Crystal & Symmetry & System & Theory & Average DOS within approximately ±0.2 eV of the Fermi level [states/eV per atom] & Degree of spin polarisation around E$_{F}$ [%] & Maximum local spin moment [μB] \\
\hline
CoPt3 & P4/mmm & (110) surface, 3.8 Å film & DFT (PBEsol) & 1.680 & -26.87 & 2.044 \\